Simulation summary

We ran DD-RSH-CAM on B on As's site in InAl3As4 [P-43m] (an ordered alloy) (remark: not converged with the cell's size) and found that its free-to-bound emission linewidth at 300 K (electron capture in charge state -1) is 0.29 eV.

We ran DD-RSH-CAM on Bi on the Mg site (Bi_Mg) in ordered Mg0.75Cd0.25Te [P-43m] (an ordered alloy) and found that its PL band width W(300 K) for hole capture by the 0 state is 0.49 eV.

When Ag on Al's site in Al8SbAs7 [F-43m] (an ordered alloy, on the 16e site with 4 As neighbours at a mean 2.48 Å) is calculated with DD-RSH-CAM (remark: may be too deep), the free-to-bound emission linewidth at 300 K (electron capture in charge state -1) is 0.20 eV.